Computed values

A neutral molybdenum monovacancy in WMoS₂Se₂ (P3m1) (24-site supercell) was studied in rev-vdW-DF2 (remark: doubtful: the moment doesn't fit the electron count, so bands are partly filled on this k-mesh), where its M_tot per cell equals 0.753 μ_B and its largest atomic spin magnetic moment equals 0.116 μ_B.
A chlorine atom occupying an oxygen lattice site (3-fold site) in γ-HMnO₂ (1 of 16 replaced) was studied in r2SCAN, where its M_tot per cell equals 1 μ_B and its largest atomic spin magnetic moment equals 3.896 μ_B.
Within RPBE+D3, a neutral nitrogen monovacancy (site 1 of 4) in GeSi₂N₄ (Cc) (28-site supercell) is found to have a M_tot per cell of 1 μ_B and a largest atomic spin magnetic moment of 0.216 μ_B.
A neutral Li interstitial in Al3BN4 (P-42m) (under +2.4% of biaxial strain in the (001) plane, 32-atom cell) was studied in PBE, where its M_tot per cell equals 0.990 μ_B and its largest atomic spin magnetic moment equals 0.094 μ_B.
A lead atom occupying a scandium lattice site in ScBiO₃ (R3c) (1 of 6 replaced) was studied in PBEsol (remark: doubtful: the moment doesn't fit the electron count, so bands are partly filled on this k-mesh), where its M_tot per cell equals 0.878 μ_B and its largest atomic spin magnetic moment equals 0.196 μ_B.
Within LDA, Ti substituting for Tl (next to 1 As and 3 P) in TlAlPAs (R3m) (1 in 8) is found to have a M_tot per cell of 0.922 μ_B and a largest atomic spin magnetic moment of 0.728 μ_B.
Within PBE, an antimony atom occupying a titanium lattice site in TiSi₂O₆ (C222) (1 of 4 replaced) is found to have a M_tot per cell of 1 μ_B and a largest atomic spin magnetic moment of 0.224 μ_B.
An iron atom occupying a titanium lattice site (site 2 of 2) in hexagonal BaTiO₃ (P6₃/mmc) (1 of 6 replaced) was studied in PBE, where its M_tot per cell equals 4 μ_B and its largest atomic spin magnetic moment equals 3.113 μ_B.